Calculated properties

1. amorphous In-Ga-Zn oxide (In:Ga:Zn = 2:1:1), In atom (bonded to 6 O; 3.78 Å from the defect) at an O vacancy holding two H (charge 0; as two H on metals; the missing O was bonded to 1 In, 1 Ga and 1 Zn; nearest metals Zn at 1.5 Å, Ga at 2.0 Å, In at 2.2 Å, Ga at 2.8 Å and Zn at 3.7 Å): r2SCAN (remark: such values missed their lab check, which had only other elements; a learned potential made the glass) quadrupole coupling C_Q of ¹¹⁵In 149 MHz, field-gradient asymmetry η 0.66
2. InGaZnO₄ (amorphous, quench rate = 3 K/ps), In atom (bonded to 5 O at 2.10 to 2.27 Å), defect-free, quenched sample 5: r2SCAN with semicore states (remark: such values missed their lab check, which had only other elements; a learned potential made the glass; the sign means little, as η is near 1) quadrupole coupling C_Q of ¹¹⁵In 149 MHz